We ran r2SCAN on P<sub>Ga</sub> in cubic gallium phosphide (spin state with total moment 0 μB for defect charge 0 and 1 μB for defect charge -1) (remark: other motions may carry the capture; such barriers missed their lab check, and real ones can be far lower) and found that its E<sub>b</sub> (Marcus), hole capture, q = -1 is 1.71 eV.
When F<sub>i</sub> in low quartz (silica) (spin state with total moment 1 μB for defect charge 0 and 0 μB for defect charge -1) is calculated with DD-r²SCAN (remark: such barriers missed their lab check, and real ones can be far lower), the Marcus barrier for conduction-band electron capture by the 0 charge state is 2.07 eV and the E<sub>b</sub> (Marcus), hole capture, q = -1 is 0.28 eV.
We ran HSE06 on the Ge<sub>Si</sub>–Si<sub>i</sub> pair in diamond cubic silicon (net magnetization 1 μB (q = +1), 0 μB (q = 0), metastable geometry for q = +1) (remark: it has rearranged away from the named sites; one charge is never the lowest (negative U); such barriers missed their lab check, and real ones can be far lower) and found that its Marcus barrier for conduction-band electron capture by the +1 charge state is 0.26 eV and its E<sub>b</sub> (Marcus), hole capture, q = 0 is 0.00 eV.
We ran HSE06 on Ti<sub>Al</sub> in rhombohedral perovskite LAO (spin state with total moment 0 μB for defect charge +1 and 1 μB for defect charge 0) (remark: such barriers missed their lab check, and real ones can be far lower) and found that its Marcus barrier for conduction-band electron capture by the +1 charge state is 0.04 eV, its classical barrier to hole trapping by the defect in charge state 0, from configuration-coordinate curves is 2.30 eV and its E<sub>b</sub> (Marcus), hole capture, q = 0 is 2.16 eV.